Formula, Space group, System, Method, Remark, Result
TaNbW2, Pmmm, +1.5% biaxial strain in the (001) plane, r2SCAN, -, lattice parameter along the a axis 3.277 angstrom; cell parameter along the b axis 4.617 angstrom; lattice parameter c 4.496 angstrom; density 15.66 g/cm³; avg. NN distance rNN 2.782 angstrom; shortest W nearest-neighbour distance 2.782 angstrom
Ti3Nb2V2N7, R3m, at 10 GPa, PBEsol, -, theoretical VBM–CBM gap 0.00 eV
cubic TlMnCl3, -, -, DD-RSH-CAM, -, theoretical VBM–CBM gap 6.66 eV
W2MoCo3, Pmm2, -1.2% biaxial strain in the (010) plane, HSE06, "doubtful: the k-mesh, or the interpolation on it, may be too coarse", DOS within ~0.2 eV of EF 0.610 states/eV per atom